With PBE0-D4//rev-vdW-DF2, we obtain for gaseous Cd2Br4 in the saturated vapor over solid CdBr2 (layered structure, space group R-3m, 1 formula unit per primitive cell) (remark: the same calculation in rev-vdW-DF2 missed its lab check on differences between like compounds; melting and decomposition are ignored; the volume may be wrong, to judge by measurements) a mole fraction at the temperature giving a vapor pressure of 1 Torr of 0.0042.
With r2SCAN+rVV10//rev-vdW-DF2, we obtain for gaseous ZrC10H27N3Si in the saturated vapor over solid Zr2(C6H15NSi)2(NMe2)4 (C6H15NSi has SMILES CC(C)(C)[Si](C)(C)[N-2]) (molecular crystal in the P21/c structure, primitive cell of 2 formula units) (remark: the same calculation in rev-vdW-DF2 missed its lab check on differences between like compounds; melting and decomposition are ignored) a mole fraction at the temperature giving a vapor pressure of 1 Torr of 2.2e-21.
Calculations on gaseous HfC20H40O5 in the saturated vapor over solid Hf2(thd)2(OiPr)6 (molecular crystal, space group P-1, Z = 1 per primitive cell, ordered model of a disordered crystal) with r2SCAN+rVV10//rev-vdW-DF2 (remark: the same calculation in rev-vdW-DF2 missed its lab check on differences between like compounds; melting and decomposition are ignored; a very soft mode may overstate the entropy and pressure) yield a mole fraction at the temperature giving a vapor pressure of 1 Torr of 0.39.
Calculations on gaseous Fe2(C4H14NSi2)4 in the saturated vapor over solid Fe2(C4H14NSi2)4 (C4H14NSi2 has SMILES C[SiH](C)[N-][SiH](C)C) (molecular crystal, space group P-1, 1 formula unit per primitive cell) with r2SCAN-D4//rev-vdW-DF2 (remark: the same calculation in rev-vdW-DF2 missed its lab check on differences between like compounds; melting and decomposition are ignored; this method overstates metal-organics' vapor pressures, on average over tenfold; the crystal's bond lengths may be wrong, to judge by measurements) yield a mole fraction at the temperature giving a vapor pressure of 1 Torr of 0.94.
Calculations on gaseous CeC16H36O4 in the saturated vapor over solid Ce2(OtBu)8 (molecular crystal in the P21/c structure, primitive cell of 2 formula units) with PBE0-D4//rev-vdW-DF2 (remark: the same calculation in rev-vdW-DF2 missed its lab check on differences between like compounds; melting and decomposition are ignored; this method overstates metal-organics' vapor pressures, on average over tenfold; a very soft mode may overstate the entropy and pressure) yield a mole fraction at the temperature giving a vapor pressure of 1 Torr of 1.
With r2SCAN+rVV10//rev-vdW-DF2, we obtain for gaseous CuC5F6HN2 in the saturated vapor over solid Cu3(C5HF6N2)3 (C5HF6N2 has SMILES FC(F)(F)c1cc(C(F)(F)F)[n-]n1) (molecular crystal in the P-1 structure, primitive cell of 2 formula units) (remark: the same calculation in rev-vdW-DF2 missed its lab check on differences between like compounds; melting and decomposition are ignored; a very soft mode may overstate the entropy and pressure) a mole fraction at the temperature giving a vapor pressure of 1 Torr of 6.1e-16.
Calculations on gaseous GaC6H16NO in the saturated vapor over solid Ga2(C2H6NO)2(Et)4 (C2H6NO has SMILES NCC[O-]) (molecular crystal, P21/c symmetry, primitive-cell Z = 2, hypothetical structure with the Al analogue as template) with rev-vdW-DF2 (remark: this method missed its lab check on differences between like compounds; melting and decomposition are ignored; this method overstates metal-organics' vapor pressures, on average over tenfold; the molecule's bonding changes as it leaves the crystal; this functional's sublimation energies depend on the pseudopotentials) yield a mole fraction at the temperature giving a vapor pressure of 1 Torr of 0.49.
With r2SCAN-D4//rev-vdW-DF2, we obtain for gaseous CuC14H25N2O in the saturated vapor over solid Cu2(C14H25N2O)2 (C14H25N2O has SMILES COC(=NC1CCCCC1)[N-]C1CCCCC1) (molecular crystal in the P21/c structure, primitive cell of 2 formula units) (remark: the same calculation in rev-vdW-DF2 missed its lab check on differences between like compounds; melting and decomposition are ignored; this method overstates metal-organics' vapor pressures, on average over tenfold; a very soft mode may overstate the entropy and pressure) a mole fraction at the temperature giving a vapor pressure of 1 Torr of 1.1e-20.
Calculations on gaseous Yb2(C5H5)4(NH2)2 in the saturated vapor over solid Yb2(C5H5)4(NH2)2 (molecular crystal, space group I222) with r2SCAN+rVV10//rev-vdW-DF2 (remark: the same calculation in rev-vdW-DF2 missed its lab check on differences between like compounds; melting and decomposition are ignored) yield a mole fraction at the temperature giving a vapor pressure of 1 Torr of 1.
With rev-vdW-DF2, we obtain for gaseous InC6H13O3 in the saturated vapor over solid In2(C4H7O3)2(Me)4 (C4H7O3 has SMILES COC(=O)C(C)[O-]) (molecular crystal, space group P1, 1 formula unit per primitive cell) (remark: this method missed its lab check on differences between like compounds; melting and decomposition are ignored; this method overstates metal-organics' vapor pressures, on average over tenfold; a very soft mode may overstate the entropy and pressure; this functional's sublimation energies depend on the pseudopotentials) a mole fraction at the temperature giving a vapor pressure of 1 Torr of 2.5e-05.
With r2SCAN-D4//rev-vdW-DF2, we obtain for gaseous Zn2(S2CNEt2)4 in the saturated vapor over solid Zn2(S2CNEt2)4 (molecular crystal in the P21/c structure, primitive cell of 2 formula units) (remark: the same calculation in rev-vdW-DF2 missed its lab check on differences between like compounds; melting and decomposition are ignored; this method overstates metal-organics' vapor pressures, on average over tenfold) a mole fraction at the temperature giving a vapor pressure of 1 Torr of 8.1e-06.